First-principles data

| Formula | Symmetry | System | Theory | Result |
|---|---|---|---|---|
| Ca5Ir3O12 | P-62m | Cl_{O} (4-fold site), 1 out of 24 | SevenNet-l3i5 (machine-learned potential) | energy of substitution 1.60 eV |
| RbCdIrCl6 | P312 | neutral Cl vacancy, 27-atom cell | r2SCAN | mean outward displacement of first-shell atoms from the defect site 0.133 Å; greatest distance moved by any host atom 0.416 Å |
| (100) RhPd8 surface | I4/mmm | 8.2 Å thick film | r2SCAN | density of electronic states g(E) within roughly 0.2 eV on either side of the Fermi level 2.249 states/eV per atom |
| BaCu2P2 | P4/nmm | (100) surface, 4.2 Å film | r2SCAN | density of electronic states g(E) within roughly 0.2 eV on either side of the Fermi level 0.415 states/eV per atom |